DFT results

1. Sc2Al3BN6 [P3m1]: DFT (PBE) formation energy -1.14 eV/atom
2. Ru2GeO [P-6m2]: DFT (PBEsol) formation energy -0.02 eV/atom